compound, space group, case, functional, remark, a_iso(⁹¹Zr) [MHz]
monoclinic zirconium(IV) oxide, P2_1/c, "fluorine substituting for oxygen complexed with aluminum substituting for zirconium, charge +1, spin 1/2, on the O site with 3 Zr at a mean 2.09 Å, about C1 symmetry, nucleus: Zr with 7 O at 2.03 to 2.32 Å, 2.13 Å from the atom with the most spin", r2SCAN on HSE06 geometries, "a lower, rearranged state exists; the isotropic part is numerically unsure by about 3 MHz; the isotropic part lacks core polarization; in a test radical the isotropic part was over 25% off the all-electron value", 12.0
hafnium zirconate (HfZrO4), Pc, "gallium substituting for hafnium complexed with aluminum substituting for zirconium, polar orthorhombic phase, Hf and Zr in alternate (001) planes, charge -1, spin 1/2, about C1 symmetry, nucleus: Zr with 7 O at 2.01 to 2.42 Å, 2.42 Å from the atom with the most spin", PBEsol on HSE06 geometries, this charge is never the stable one; the isotropic part is numerically unsure by about 3 MHz; the isotropic part lacks core polarization, 6.39